First-principles data

formula & space group & case & functional & remark & result \\
\hline
U$_{2}$SbN$_{2}$ & I4/mmm, tetragonal & - & HSE06 hybrid DFT & doubtful: it includes the strain energy of another functional's geometry & formation energy from the elements -1.54 eV atom⁻¹ \\
SnAsTe$_{3}$ & R3m, rhombohedral & 2D sheet, 3L & HSE06 hybrid DFT & - & electronic DOS in a window of about ±0.2 eV centered on the Fermi energy 0.398 states/eV per atom \\